DFT results

decomposition of surface-bound BH2 to surface-bound BH and hydrogen adatom on Co(0001) | harmonic transition-state theory on optB88-vdW//rev-vdW-DF2 (remark: the same calculation in rev-vdW-DF2 missed its lab check on barriers) | log10 k_f(200 °C) in s⁻¹ 12.2 | log10 k_f(300 °C) in s⁻¹ 12.4 | log10 k_f(400 °C) in s⁻¹ 12.6 | lg(k_rev/s⁻¹) at 300 °C, site-normalised, unit coverages 11.7
single adsorbed copper atom on (0001)-oriented ruthenium strained 3% in biaxial tension | transition-state theory on r2SCAN+rVV10 (remark: not checked against measurements; only a scale, as the barrier is under 3 kT) | site-to-site jump frequency per path along the easiest direction at 400 °C 1.5e+11 s⁻¹
silicon, C–N defect pair (C(Si)–N(i)), charge -1, atom: Si with 1 N at 1.63 Å, 1 C at 1.96 Å and 2 Si at 2.41 Å, 1.6 Å from the defect | HSE06 ΔSCF on r2SCAN geometries (remark: such values missed their lab check; one k-point can split like atoms by about 0.3 eV; the frozen core may make Si's shifts 10 to 20% too large) | change in silicon 2p binding energy from its perfect-crystal value -0.05 eV
W(CO)6 adsorbate on a bare germanium (100) substrate, p(2×2) buckled-dimer surface, adsorbed without dissociation, 0.78/nm² | RPBE-D3//r2SCAN+rVV10 (remark: the same calculation in r2SCAN+rVV10 missed its lab check; at best metastable, as a reacted form is lower in r2SCAN+rVV10) | adsorption energy E_ads (negative = exothermic) -0.48 eV
Zn-O bond-breaking reaction between H3PO4 and Zn(OH)(H2O)2-OGa(OH)2(H2O) in water (model cluster for oxides of In, Ga, Zn or Sn, including IGZO and ITO), pathway with the entering group first bound to the metal, at 1 M etchant with 3 more explicit waters | ωB97M-V/SMD//B3LYP-D4 (remark: this method missed its lab check; the metal has fewer neighbors than in many solids, so may react far more easily than its film; the metal may hold too few waters; ωB97M-V's barriers on metals are below measured ones; forms with a further bridge, which can be much lower, were left out) | Gibbs free energy of activation ΔG‡ at 25 °C for the greatest climb from the reactants or any previously reached minimum 19.9 kJ mol⁻¹ | log10 of the Eyring rate constant per bond (s⁻¹) at 25 °C and 1 M etchant 9.3
rearranged configuration of a-Si3N4 with surface NH2 and NH after F-for-NH2 substitution at 1.7 nm⁻², surface area of 1.16 nm² per cell | rev-vdW-DF2//r2SCAN+rVV10 (remark: one patch of a glass that a learned potential made) | modification-induced vacuum level shift, measured against the potential deep inside the slab 0.40 eV
an O vacancy in amorphous InGaZnO4 of low density (5.24 g/cm³), mean over samples, Fermi level at the conduction band minimum, against ½O2 | HISS (remark: a learned potential made the glass; not checked against measurements) | E_form (q = +2, most stable site) 3.22 eV | E_form (q = 0, most stable site) 2.68 eV
a shorted capacitor of tetragonal (P4mm) BaTiO3 (001) between Al(001) electrodes, 17 cation planes thick, ending in TiO2, fcc Al strained to fit the film, abrupt single-domain model | r2SCAN+rVV10 (remark: not checked against measurements; carriers spilled into the film in r2SCAN+rVV10, so barriers and fields reflect a pinned band edge, not the interface) | P_z(film center)/P_z(bulk) 86 %
Nb dopant on the Ga sublattice at the (21-30)-plane 180° domain wall in wurtzite GaN, IDB* with kinks 2.5 u.c. apart, migration step = shift of the existing kinks, q = +2, A_wall = 87 Å² per defect | r2SCAN+rVV10 (remark: not checked against measurements; uncorrected for its images' field, which can attract the wall) | barrier to the wall stepping through the defect in the more favorable direction 0.683 eV | barrier to the wall stepping through the defect in the less favourable direction 0.686 eV | largest overall uphill energy for the domain wall to get past the defect, easier of the two directions 1.340 eV | highest overall energy barrier for domain-wall motion past the defect in the harder direction 1.340 eV
bare amorphous HfO2, etch step Cl2(g) → Cl (on 1 Hf and 1 O) + Cl (on 1 Hf) (Cl2 breaking its Cl-Cl bond), 1.19 nm² cell | rev-vdW-DF2//r2SCAN+rVV10 (remark: not checked against measurements; one patch of a glass that a learned potential made) | binding energy of the reactant on the surface before reaction (negative if bound) -0.72 eV | ΔE_rxn (separated reactants → product) -1.22 eV
amorphous Al2O3 surface with an OH density of 7.2 nm⁻², reaction O-H* + MoO2Cl2 → O-MoO2Cl* + HCl at a full inhibitor layer of acetic acid (bound by AcOH + OH* → C2H3O2* + H2O; 5.4 per nm²), less one molecule per cell,, A = 1.11 nm² per cell | ωB97M-V//r2SCAN+rVV10 (remark: not checked against measurements; one patch of a glass that a learned potential made; the reference layer relaxed to a lower form; the slab has a lower form) | transition-state energy relative to the separated reactants 0.31 eV | reaction barrier from the adsorbed state 1.50 eV | reaction energy to the adsorbed products, relative to the separated reactants -0.28 eV | ΔE_rxn (separated reactants → separated products) 0.17 eV
wurtzite GaN in P63mc, Co on Ga's site, in its lowest form at each charge | DFT-HSE06 (remark: not checked against measurements) | lowest of the three principal elastic dipole components, charge +1, Fermi level pinned to the VBM (positive = lattice dilation) -1.8 eV | intermediate principal value of the elastic dipole tensor (positive = expansive) for charge state +1, Fermi level at the VBM 0.7 eV | P_1 in the +1 charge state for E_F = E_v (elastic dipole principal values ordered P_1 ≥ P_2 ≥ P_3, positive for dilatation of the crystal) 0.7 eV
gas-phase reaction MoCl3 → MoCl2 + Cl | a collision-limit estimate on ωB97M(2)//PBE0-D3(BJ) (remark: not checked against measurements) | upper-limit estimate of log10(k_∞ / s⁻¹) at T = 200 °C -25.7 | upper-limit estimate of log10(k_∞ / s⁻¹) at T = 300 °C -18.3 | upper-limit estimate of log10(k_∞ / s⁻¹) at T = 400 °C -13.0
Al,Ta:HfO2, orthorhombic Pbcn, 6.25% Al + 6.25% Ta on cation sites, cell and ions relaxed to zero stress, single Hf28Al2Ta2O64 SQS cell | DFT-PBEsol (remark: not checked against measurements) | calculated band gap (counting any defect levels) 4.09 eV
aqueous conversion of [Cu(C2H7NO)(H2O)]⁺ (linear, singlet, ligand bound by 1 amine N, protonated at alcohol O) to [Cu(C2H7NO)(H2O)2]⁺ (T-shaped, singlet, ligand bound by 1 amine N, protonated at alcohol O), balanced by liquid water; ligand, in any protonation state: ethanolamine | ωB97M-V/SMD//B3LYP-D4 with 12 explicit outer waters and a learned potential's vibrations (remark: not checked against measurements; unsure by about 10 kJ/mol) | standard ΔG at 25 °C 3.0 kJ mol⁻¹
gaseous SiI(OMe)3⁻, doublet, anion of: iodotrimethoxysilane | ωB97X-D3(BJ) (remark: the ion is at best metastable) | Si–I interatomic distance 2.985 Å | shortest central atom–ligand distance d(Si–O) 1.670 Å | maximum centre-to-ligand Si–O distance 1.691 Å | smallest angle subtended at silicon by its iodine and oxygen neighbours 95 deg | widest I–Si–O angle 150 deg | minimum O-Si-O angle 101 deg
an O vacancy near the interface of amorphous HfO2 on amorphous InGaZn4O7, 0.9 Å into the amorphous InGaZn4O7 from interface 2, at a site bonded to 1 Hf + 1 In + 2 Zn | DFT-r2SCAN (remark: one site in one model; the glass itself may hold the carrier; a nearby site is lower; a lower state of another sort isn't counted; not converged with the cell's size; a lower structure may be missing; the same calculation in HSE06 missed its lab check) | E(+2/+1) − E_V, with E_V of amorphous InGaZn4O7 0.57 eV
3C-SiC in F-43m, Au on C's site | DFT-HSE06 (remark: spin-orbit coupling matters here, and is left out; less sure for a partly filled d or f shell) | triple donor level (3+/2+) above E_v 1.26 eV | triple donor level (3+/2+) below E_c 0.96 eV | double donor level (2+/+) above E_v 1.66 eV | double donor level (2+/+) below E_c 0.56 eV
wurtzite Zn0.67Mg0.33O with Sn on 2.08% of the cation sites and compensating vacancies on 2.08% of the cation sites, stress-free, one quasi-random Zn30Mg16SnO48 cell, single domain | DFT-HSE06 (remark: not checked against measurements; linear only in small strains; functionals disagree widely) | piezoelectric coefficient e33 1.69 C m⁻²
the reaction O2* → 2 O* on Si-terminated hexagonal MoSi2(10-11) | rev-vdW-DF2 (remark: this method missed its lab check; it probably has a faster way to split) | forward barrier E_a,fwd, referenced to the adsorbed reactant 0.01 eV | E_a,app (from the gas-phase reactant) -2.84 eV
dissociation step *CCN → *CN + *C on the (110) facet of CoAl terminated by both Al and Co | RPBE//rev-vdW-DF2 | forward barrier E_a,fwd, referenced to the adsorbed reactant 1.41 eV
germanium-doped tetragonal-phase HfO2 (P42/nmc), doping level 18.8% of cation sites, cell and ions relaxed to zero stress, single Hf26Ge6O64 SQS cell | DFT-r2SCAN (remark: not checked against measurements; the tetragonal cell is distorted, and is tetragonal only on average) | average high-frequency dielectric constant ε_∞ 4.57
initially bare Pd(110), after adsorbing 18.7 Cl per nm², 0.86 nm² cell | RPBE//r2SCAN+rVV10 (remark: a rebuilt layer, which a real surface needn't reach; its electronic state is in doubt; r2SCAN+rVV10 missed its lab check on level shifts; r2SCAN+rVV10's magnetism here may be an artefact) | work function Φ 5.66 eV | work function change upon surface modification 1.11 eV
Ag at the Σ11 (332)[1-10] symmetric tilt grain boundary in fcc Cu, one solute atom per 1.20 nm² | DFT-r2SCAN (remark: this method missed its lab check) | segregation energy at the most stable site, relative to a substitutional site in bulk Cu (negative = favorable segregation) -0.47 eV
monoclinic ZrO2 in P21/c, interstitial Zr, charge +3, spin 1/2, about C1 symmetry, nucleus: O with 4 Zr at 2.05 to 2.25 Å, 2.05 Å from the atom with the most spin | DFT-HSE06 | ¹⁷O HFC principal value A_ii (lowest in magnitude) 2.49 MHz | oxygen-17 hyperfine interaction tensor eigenvalue with the middle absolute value 3.85 MHz | ¹⁷O A-tensor eigenvalue of largest magnitude -8.12 MHz | core-polarisation term of the isotropic ¹⁷O HFCC 1.87 MHz
amorphous SiO2 with 4.1 OH per nm², reaction [CH3O3S]* + Hf(NMe2)4 → NMe2* + [CH3O3S]Hf(NMe2)3 (Hf(NMe2)4 = tetrakis(dimethylamido)hafnium) at a full inhibitor layer of methanesulfonic acid (bound by MeSO3H + OH* → CH3SO3* + H2O; 3.4 per nm²), 1.45 nm² cell | HSE06-D3(BJ)//r2SCAN+rVV10 (remark: not checked against measurements; one patch of a glass that a learned potential made; the separated products may be too high; the slab has a lower form) | ΔE_rxn (separated reactants → separated products) -0.54 eV
Lu-doped wurtzite GaN with Lu on 8.33% of cation sites, cell and ions relaxed to zero stress, single Ga44Lu4N48 SQS cell | DFT (LDA) (remark: not checked against measurements) | k_t² 3.1 %
Al(CH3CH(CH2)CH3)2Cl surface species on the (Al,Ir)-terminated IrAl(110) facet | detailed balance with unit sticking on optB88-vdW//rev-vdW-DF2 (remark: the same calculation in rev-vdW-DF2 missed its lab check on binding energies; an adsorbate has partly split) | log10 of the desorption rate constant in s⁻¹ at 200 °C -5.4 | log10 of the desorption rate constant in s⁻¹ at 300 °C -1.1 | log10 of the desorption rate constant in s⁻¹ at 400 °C 1.8
reaction Ti(CH3)2Cp2* → Ti(CH3)2(Cp)* + (Cp)* on Si-terminated C54-TiSi2(111) | harmonic transition-state theory on rev-vdW-DF2 (remark: this method missed its lab check on barriers; the surface itself rearranges; a much lower path may exist; DFT didn't follow the whole path) | lg(k_rev/s⁻¹) at 300 °C, site-normalised, unit coverages 3.1
BH2OH adsorbed on Mo(111) | r2SCAN+rVV10//rev-vdW-DF2 (remark: the same calculation in rev-vdW-DF2 missed its lab check on binding energies) | ΔG_ads (harmonic approximation, 200 °C, 10 Pa) -0.96 eV | ΔG_ads (harmonic approximation, 300 °C, 10 Pa) -0.70 eV | ΔG_ads (harmonic approximation, 400 °C, 10 Pa) -0.44 eV
AlCl(a) → Al(a) + Cl(a) dissociation step on the Ni(111) facet | RPBE//rev-vdW-DF2 (remark: this method puts whole depositions too far uphill) | reaction energy at infinite separation of the adsorbed species 1.00 eV
Zr2Al2O7 in non-crystalline form, one He atom, most favorable site in one cell, center to nearest glass atom 2.55 Å before insertion, shortest contact after insertion 2.57 Å for He–O | r2SCAN on r2SCAN+rVV10 geometries (remark: not checked against measurements; a learned potential made the glass) | incorporation energy E_inc (free-gas reference, negative means bound) 0.17 eV